## α-titanium nitride bromide
r2SCAN+D4 results
magnetic moment per atom: 0.00 Bohr magnetons per atom

## Ni2MnTe3 (#194)
DFT-r2SCAN results
enthalpy of formation: -0.25 eV per atom

## Bi3SbS6 (#11), neutral S vacancy, sulfur chemical potential at its upper limit
r2SCAN+rVV10 results
formation enthalpy: 1.47 eV

## ilmenite-type ZnTiO3 (R-3)
DD-r2SCANH with spin-orbit coupling results
E_g^dir − E_g (DD-r2SCANH): 0.02 eV